Task: estimate the r²SCAN+D4 result for hexagonal Cs3AgO (P6_3/mmc).
Answer: maximum phonon frequency at Γ (simulation cell) 315.4 cm-1

Q: What does GGA-PBEsol give for Ag2ZnSnS4 (I-4) (remark: without LO-TO splitting)?
A: The highest phonon wavenumber at q = 0 (without LO–TO splitting) is 333 cm-1.

Q: What does B1WC give for InAl2GaP4 (Pmm2)?
A: The atomic volume is 21 A^3/atom.

Task: estimate the GFN1-xTB (tight binding) result for rhombohedral Ga4Al3P7 (R3m).
Answer: atomic volume 22 A^3/atom